rocksalt SrO/BaO (001) superlattice, 3 and 1 cation planes in turn, stress-free, space group P4/mmm, pseudocubic axes a ≤ b
functional: PBEsol on r2SCAN+rVV10 geometries
remark: not checked against measurements
avg. O Born effective charge (BEC, aa component): -2.54 e
mean O BEC along b: -2.54 e
mean O Born charge Z* parallel to the c axis: -2.51 e

rutile TiO2 supercell (8 formula units) with 1 Hf substituting for Ti, (101) film clamped to the lattice of RuO2, space group P-1, the ideal rutile cell's axes
functional: PBEsol on r2SCAN+rVV10 geometries
remark: not checked against measurements; for one orientation of the dopants
avg. O Born effective charge (BEC, aa component): -3.18 e
mean O BEC along b: -3.02 e
mean O Born charge Z* parallel to the c axis: -3.66 e

rock-salt MgO with 4 Be for Mg in 16 formula units, one quasi-random cell, (001) film clamped to the lattice of NbN, space group P1, pseudocubic axes a ≤ b
functional: PBEsol on r2SCAN+rVV10 geometries
remark: not checked against measurements; the rock-salt cell is far from its ideal form
avg. O Born effective charge (BEC, aa component): -1.93 e
mean O BEC along b: -1.94 e
mean O Born charge Z* parallel to the c axis: -1.92 e

perovskite-structured BaTiO3, (110) film at 0% biaxial strain, space group R3m, pseudocubic axes a ≤ b
functional: PBEsol on r2SCAN+rVV10 geometries
remark: not checked against measurements
avg. O Born effective charge (BEC, aa component): -2.98 e
mean O BEC along b: -2.98 e
mean O Born charge Z* parallel to the c axis: -2.99 e

perovskite-structured LaLuO3, (001) film at -1% biaxial strain, space group P21/m, pseudocubic axes a ≤ b
functional: PBEsol on r2SCAN+rVV10 geometries
remark: not checked against measurements
avg. O Born effective charge (BEC, aa component): -2.72 e
mean O BEC along b: -2.54 e
mean O Born charge Z* parallel to the c axis: -2.72 e

rock-salt-structured MgO with Mg-site Be substitution (4 in 16 f.u.), one quasi-random cell, (111) film at 0% biaxial strain, space group P1, pseudocubic axes a ≤ b ≤ c
functional: PBEsol on r2SCAN+rVV10 geometries
remark: not checked against measurements; for one orientation of the dopants
avg. O Born effective charge (BEC, aa component): -1.94 e
mean O BEC along b: -1.95 e
mean O Born charge Z* parallel to the c axis: -1.94 e

rutile TiO2 with 1 Ca_Ti and 2 H_i per 16-f.u. cell, lowest arrangement found, stress-free, space group P1, the ideal rutile cell's axes a ≤ b
functional: PBEsol on r2SCAN+rVV10 geometries
remark: not checked against measurements; the rutile cell can't hold a distortion that may lower it
avg. O Born effective charge (BEC, aa component): -2.87 e
mean O BEC along b: -2.89 e
mean O Born charge Z* parallel to the c axis: -3.44 e
avg. H Born effective charge (BEC, aa component): 0.80 e
mean H BEC along b: 0.51 e
mean H Born charge Z* parallel to the c axis: 0.42 e

Be-doped rutile TiO2 (1 Be on Ti sites and 1 on interstitial sites per 16 f.u.), lowest arrangement found, stress-free, space group C2/m, the ideal rutile cell's axes a ≤ b
functional: PBEsol on r2SCAN+rVV10 geometries
remark: not checked against measurements; the rutile cell is partly reconstructed; the rutile cell can't hold a distortion that may lower it
avg. O Born effective charge (BEC, aa component): -2.87 e
mean O BEC along b: -3.02 e
mean O Born charge Z* parallel to the c axis: -3.48 e

Sc-doped rutile TiO2 (3 Sc on Ti sites and 1 on interstitial sites per 16 f.u.), lowest arrangement found, stress-free, space group P1, the ideal rutile cell's axes a ≤ b
functional: PBEsol on r2SCAN+rVV10 geometries
remark: not checked against measurements; the rutile cell can't hold a distortion that may lower it
avg. O Born effective charge (BEC, aa component): -2.66 e
mean O BEC along b: -2.63 e
mean O Born charge Z* parallel to the c axis: -3.28 e

rutile TiO2 codoped with 1 Sc_Ti and 1 F_O per 16 f.u., lowest arrangement found, stress-free, space group Cm, the ideal rutile cell's axes a ≤ b
functional: PBEsol on r2SCAN+rVV10 geometries
remark: not checked against measurements
avg. O Born effective charge (BEC, aa component): -3.03 e
mean O BEC along b: -3.03 e
mean O Born charge Z* parallel to the c axis: -3.70 e
avg. F Born effective charge (BEC, aa component): -1.72 e
mean F BEC along b: -1.72 e
mean F Born charge Z* parallel to the c axis: -1.85 e

rutile TiO2 with 1 Si for Ti in 8 formula units, (101) film clamped to the lattice of SnO2, space group P1, the ideal rutile cell's axes
functional: PBEsol on r2SCAN+rVV10 geometries
remark: not checked against measurements
avg. O Born effective charge (BEC, aa component): -2.44 e
mean O BEC along b: -2.42 e
mean O Born charge Z* parallel to the c axis: -3.43 e

perovskite BaZrO3, (110) film at -2% biaxial strain, space group Imma, pseudocubic axes a ≤ b
functional: PBEsol on r2SCAN+rVV10 geometries
remark: not checked against measurements
avg. O Born effective charge (BEC, aa component): -2.94 e
mean O BEC along b: -2.94 e
mean O Born charge Z* parallel to the c axis: -2.97 e